At the r2SCAN molecular dynamics level, one impact of a neutral 5 eV H atom on GaN(0001) at an Cl coverage of 3/4 relative to the outermost Ga atoms (incident along the normal, aimed at a point 0.1 Å from the highest Ga atom, on a line that passes 1.78 Å from Cl 1.8 Å above the top and 1.85 Å from Cl 1.8 Å above the top, slab at 0 K) (remark: one trajectory, not a mean) shows a final KE of the retained atoms (t = 88 fs) of 0.08 eV, a rise in the system's potential energy when the run ends at 88 fs of 0.30 eV and an energy dissipated by the damping representing the surrounding solid by the end of the 88 fs run of 0.00 eV.
At the DFT (r2SCAN) level, a titanium dopant on a tantalum site in B-tantala shows a number of unpaired electrons in the +1 charge state of 0.0.
At the r2SCAN+rVV10 level, the reaction Si-O + H2 → Si-H + H-O of one molecule with one Si-O bond in amorphous ZrSiO4 (at one 1.61 Å bond picked for a low transition state, with the attacked Si bonded to 4 O, and the leaving O to 1 Si and 1 Zr at an angle of 126° to the bond) (remark: this method missed its lab check on reaction energies; a learned potential made the glass; the search is unsure in glasses with a metal; the attacked bond doesn't fully break) shows a free energy change of the reaction at 25 °C with every gaseous species at 1 bar of 1.44 eV, a free energy change of the reaction at 400 °C with every gaseous species at 1 bar of 1.91 eV and a free energy change of the reaction at 900 °C with every gaseous species at 1 bar of 2.54 eV.
At the DFT (r2SCAN) level, a Ga atom (bonded to 4 O and 1 H; to 4 O without the defect; 1.72 Å from the defect) at interstitial H (charge -1; as H on metal; nearest metals Zn at 1.6 Å, Ga at 1.7 Å, Ga at 3.1 Å, Zn at 3.2 Å and Zn at 3.4 Å) in amorphous oxide of Ga and Zn in the atomic ratio 1:5 (remark: such values missed their lab check; a learned potential made the glass; usually not the lowest form at this charge) shows a ⁷¹Ga C_Q of 8.5 MHz and an EFG tensor asymmetry of 0.15.
At the hybrid DFT (HSE06) level, migration of the oxygen interstitial in zinc telluride [F4̄3m, cubic] (path: the lowest for long-range travel, charge 0) (remark: not checked against measurements) shows a migration energy ΔE_m of 1.01 eV, a migration volume (positive if pressure raises the barrier) of -1.5 Å^3, a minimum ∂E_m/∂ε_biax over orientations, (001) plane, tensile strain positive of -14 meV/%, a highest slope of migration energy vs. tensile biaxial strain in the (001) plane among hop orientations of 41 meV/%, a min. dE_m/dε over orientations (uniaxial stress ∥ [110], tensile ε > 0) of -7 meV/% and an upper limit over orientations of the slope of hopping barrier versus tensile strain, uniaxial loading along [110] of 22 meV/%.
At the optB88-vdW//rev-vdW-DF2 level, the reaction AlCl₃* → AlCl₂* + Cl* on Al/Co-terminated CoAl(110) precovered with 6.6 Cl per nm² (0.91 nm² cell) (remark: the same calculation in rev-vdW-DF2 missed its lab check on clean surfaces' barriers; the layer rearranges into a higher form than its reference, and a lower one may exist; an adsorbed state may be short-lived; the saddle has no imaginary mode on a rigid slab) shows an activation energy (E_a) relative to the adsorbed reactant state of 0.68 eV.
According to hybrid DFT (HSE06), a silicon dopant on an aluminum site next to an aluminum vacancy in wurtzite aluminum nitride (charge -1, spin 1/2, about C1 symmetry, nucleus: N with 4 Al at 1.89 to 1.90 Å, 2.9 Å from the atom with the most spin) has a ¹⁴N principal hyperfine coupling constant (smallest in magnitude) of 2.31 MHz, a ¹⁴N HFC principal value A_ii (second largest in magnitude) of 2.31 MHz, an A(¹⁴N) principal value (largest in magnitude) of 8.09 MHz and a core-polarization correction to the ¹⁴N Fermi-contact hyperfine coupling of -1.73 MHz.
At the r2SCAN molecular dynamics level, one impact of a neutral 35 eV Ar atom on clean (100) surface of silicon with buckled dimers in a p(2×2) arrangement (incident along the normal, aimed at a point 0.1 Å from the middle of the widest gap between the top atoms, on a line that passes 2.00 Å from Si 1.4 Å below the top and 0.10 Å from Si 2.7 Å below the top, slab at 0 K, depths below the host's highest atom, negative above it) (remark: one trajectory, not a mean) shows a slab KE at t = 1 fs of 0.00 eV, a slab KE at t = 6 fs of 0.00 eV, a slab KE at t = 11 fs of 0.00 eV, a slab KE at t = 16.1 fs of 0.01 eV, a slab KE at t = 21.3 fs of 0.12 eV and a slab KE at t = 26.9 fs of 1.22 eV.
At the DD-r2SCAN level, vanadium (V, which isn't a vacancy) on Ti's site in tetragonal SrTiO3 [I4/mcm] (net spin 1 μB at charge 0 and 2 μB at charge -1) (remark: depends on the cell's size; may include a distortion of the host itself; such values missed their lab check) shows a vertical absorption energy for exciting an electron from the defect at charge -1 to the conduction band of 2.15 eV, a vertical luminescence energy for valence-band hole capture, initial defect charge -1 of 1.60 eV and a vertical optical ionization energy, hole to the valence band, initial charge state 0 of 3.73 eV.
According to optB88-vdW//rev-vdW-DF2, CF adsorbed on N-precovered Ru(0001) with 5.9 N atoms per nm² (1.02 nm² cell) (remark: the same calculation in rev-vdW-DF2 missed its lab check on clean surfaces) has a formation energy E_f with respect to gaseous CH₄, HF and H₂ of 1.61 eV and a change in adsorption energy relative to the clean surface (positive = weaker binding) of 0.55 eV.
According to DFT (r2SCAN), an O atom (bonded to 1 In and 2 Ga; 1.66 Å from the defect) at an O vacancy (charge +2; the missing O was bonded to 3 Ga; nearest metals Ga at 1.4 Å, Ga at 2.2 Å, Ga at 2.4 Å, Ga at 3.4 Å and Ga at 3.5 Å) in amorphous oxide of In and Ga in the atomic ratio 1:5 (remark: not checked against measurements; a learned potential made the glass; the structure isn't a minimum in HSE06; includes a lasting rearrangement of the glass; without the cell's charged background, about 0.2 eV higher per unit of positive charge; with the core hole its sign may differ) has an initial-state O 1s core-level shift (CLS) from the mean O binding energy in the defect-free film of 0.29 eV and a change in the atom's initial-state O 1s binding energy on introducing the defect of 0.82 eV.
At the r2SCAN on r2SCAN+rVV10 geometries level, one Ar atom in amorphous-phase La₂Si₂O₇ (at one cell's bottleneck, in a ring of 2 La, 4 Si and 6 O atoms, centred 1.58 Å from the nearest atom of the undisturbed glass, closest contact Ar to Si 2.64 Å) (remark: not checked against measurements; a learned potential made the glass; bonds of the glass change; one of the path's saddles is unconfirmed, so the barrier may be too low) shows a permeation activation energy E_P (maximum along the most favorable pathway through the glass, measured from the free gas) of 3.43 eV and a migration barrier from the lowest-energy site to the highest saddle point on the most favorable path through the glass of 3.00 eV.
At the harmonic transition-state theory on rev-vdW-DF2 level, the reaction Rh(EtCp)(cod)* → Rh(cyclo[CH2CH2CHCHCH2CHCHCH])(EtCp)* + H* on Rh(111) precovered with 5.7 NH per nm² (1.57 nm² cell, cod: 1,5-cyclooctadiene) (remark: this method missed its lab check on clean surfaces' barriers; may be too fast, as any rise to the separated fragments isn't counted) shows a log10 k_f(200 °C) in s⁻¹ of 3.1, a log10 k_f(300 °C) in s⁻¹ of 4.8 and a log10 k_f(400 °C) in s⁻¹ of 6.0.
According to RPBE + harmonic transition-state theory on rescaled r2SCAN geometries and vibrations, migration of the helium interstitial in titanium aluminide [P4/mmm, tetragonal] (in the fastest direction, along [001], under 1 bar of He, as if the solution stayed dilute and no compound formed) (remark: not checked against measurements; run without spin, though r2SCAN would give the crystal moments) has a common logarithm of the permeability coefficient in atoms per metre per second at 100 °C of -35.9, a common logarithm of the permeability coefficient in atoms per metre per second at 400 °C of -12.5 and a common logarithm of the permeability coefficient in atoms per metre per second at 800 °C of -1.7.
According to r2SCAN+rVV10, the band of the C-H stretch of CH2 bonded to C and N (the 3rd highest in wavenumber of 3 such; 2 modes per cell) at the reacting site after the step O-H* + SiMe3(NC4H8) → O-SiMe2(NC4H8)* + CH4 on α-cristobalite SiO2(101) with 4.9 single silanols per nm² (1.6 nm² cell) (remark: the product may have lower forms) has an average length of the stretching bonds of 1.101 Å and a Cartesian force constant of the bonded pair projected onto the bond axis of 27.6 eV/Å².
According to r2SCAN ΔSCF on r2SCAN+rVV10 geometries, an Al atom (bonded to 2 C, and to Si of the surface) of intact adsorbed AlHMe2 on bare NiSi(010), in the setting Pnma, whose b is the shortest axis (coverage 0.89 per nm²) (remark: its lab check passed, but had no case like this; the thin slab distorts; the surface is metastable, as it has a lower form; partly dissociated, with a bond stretched by over 18%; its calibration, in a metal, may not carry over; at best metastable, as a reacted form is lower) has an Al 2p3/2 core-level binding energy relative to E_F (calibrated against one experimental peak) of 72.55 eV.
At the DFT (r2SCAN) level, an O atom (bonded to 1 Ga and 3 Zn; 3.19 Å from the defect) at an O vacancy holding one H (charge -1; as H on metal; the missing O was bonded to 1 Ga and 3 Zn; nearest metals Zn at 1.7 Å, Ga at 2.1 Å, Zn at 2.5 Å, Zn at 2.8 Å and In at 2.8 Å) in amorphous In-Ga-Zn oxide (In:Ga:Zn = 2:1:2) (remark: such values missed their lab check; a learned potential made the glass; it may ionize in a larger cell; metals trap two of the electrons, and in HSE06 such forms are almost never as stable as charge +1) shows a ¹⁷O C_Q of 4.12 MHz and an EFG tensor asymmetry of 0.44.
According to ωB97M-V/SMD//B3LYP-D4, the aqueous cleavage of the Si-H bond of Si(SiH3)3-H (a cluster model of silicon) by HF (1 further explicit water, etchant at 1 mol/L, direct path with no adduct) (remark: this method missed its lab check) has a ΔG‡ at 25 °C (maximum rise in G from the reactants or any prior minimum) of 153.4 kJ mol⁻¹, a log10 of the reaction rate per bond in 1/s from the Eyring equation at 25 °C with 1 M etchant of -14.1 and a log_10 of the second-order transition-state theory rate constant per bond in M⁻¹ s⁻¹ (25 °C, dilute limit) of -14.1.
At the RPBE level, yttrium on a lattice site in bcc tantalum (remark: the same calculation in PBEsol missed its lab check) shows a diagonal component of the isotropic elastic dipole tensor, P_11 = P_22 = P_33 (positive for lattice expansion) of 10.4 eV.
At the LAK on r2SCAN geometries level, an O atom (bonded to 1 In, 2 Ga and 1 Zn; 3.65 Å from the defect) at interstitial H (charge -1; as H on metal; nearest metals In at 1.9 Å, In at 2.0 Å, Ga at 2.7 Å, In at 3.1 Å and Zn at 3.2 Å) in amorphous indium gallium zinc oxide with an atomic ratio of In:Ga:Zn = 2:3:1 (remark: such values missed their lab check; a learned potential made the glass; usually not the lowest form at this charge; includes a lasting rearrangement of the glass) shows a ¹⁷O C_Q of -2.77 MHz.
According to RPBE-D3//r2SCAN+rVV10, SF₆ on hydroxylated β-Ga₂O₃(010) (5.8 terminal and 5.8 bridging OH per nm²) (coverage 0.73 per nm², intact) (remark: not checked against measurements) has an adsorption energy E_ads (negative = exothermic) of -0.23 eV.
At the ωB97M-V/SMD//B3LYP-D4 with 12 explicit outer waters level, the acid dissociation [Sn(C₂O₄)(H₂O)₂] ⇌ [Sn(C₂O₄)(OH)(H₂O)]⁻ + H⁺ in water (ligand, in any protonation state: oxalate) (remark: this method missed its lab check; the method's mean absolute error on like measurements is 1.6 log units) shows an acidity constant pK_a at 25 °C of 2.9 and a Δ_rG° at 25 °C of 16.4 kJ mol⁻¹.
At the PBE0-D3(BJ)/SMD//B3LYP-D4 level, the rupture of the Si–N linkage of Si(OH)₃–N(SiH₃)₂ (a molecular model of silicon nitride) by H₃PO₄ and H₃O⁺ acting together in water (3 further explicit waters, etchant at 1 mol/L, its parts already together, associative path) (remark: this method missed its lab check; the change with temperature is unreliable; ωB97M-V's Si-N barriers are far below those from measured etch rates) shows a decadic logarithm of the Eyring–Polanyi rate per bond in s⁻¹ at 80 °C with the pre-formed etchant complex at 1 mol dm⁻³ of 1.8 and a decadic logarithm of the Eyring–Polanyi rate per bond in s⁻¹ at 160 °C with the pre-formed etchant complex at 1 mol dm⁻³ of 1.8.
At the rev-vdW-DF2 level, the reaction Cu(P(CH3)3)(Cp)* → Cu(cyclo[CCHCHCHCH])(P(CH3)3)* + H* on Al-terminated θ-CuAl2(001) precovered with 3.3 (Cp) per nm² (1.83 nm² cell) (remark: this method missed its lab check on clean surfaces' barriers; the surface itself rearranges; the layer rearranges into a higher form than its reference, and a lower one may exist; the search may have missed a lower arrangement of the layer; it binds differently on the clean surface) shows a transition-state destabilization relative to the clean surface, both energies referenced to the gas (positive = less stable) of 1.00 eV.